Ta₃Ti₂VC₆ [P-1, #2], neutral N interstitial, 24-atom cell, from the pure elements by rMS-RPBEl (remark: doubtful: it includes the strain energy of another functional's geometry) => ΔEf 4.8 eV
CaSb [P-62m], neutral Ca vacancy (site 2 of 2), 36-atom cell, Sb-rich by HSE06 (remark: doubtful: it includes the strain energy of another functional's geometry) => ΔEf 1.8 eV